Calculated properties

## palladium silicide [P-62m], Al on the Pd site, most favorable crystallographically distinct site
r2SCAN meta-GGA results
q<sub>Bader</sub>(Al): 1.94 e
atomic magnetic moment of aluminum: 0 μ_B
relaxation volume: 2.2 Å^3
minimum Al-Pd distance: 2.64 angstrom
minimum Al-Si distance: 2.71 angstrom

## bare Al(111), surface Al atom (bonded to 9 Al, and to C of the adsorbate; 0.1 Å above the adsorbate-free surface's top heavy atom) beside the adsorbed product of the step CoCp(CO)2 → Co(C5H5)(CO)* + CO*, coverage 0.91 per nm²
r2SCAN on r2SCAN+rVV10 geometries results
remark: the product may have lower forms
ground-state Bader charge of Al: 0.62 e
atoms-in-molecules (AIM) charge on Al with the core vacancy present and its charge counted: -0.72 e